Computed values

C4H3RuO4P (Cc) by M06-2X => computed bandgap energy 6.95 eV
PbGe2Cl6 (C2/m), -2% uniaxial strain along [100] by PBE0 => computed bandgap energy 4.42 eV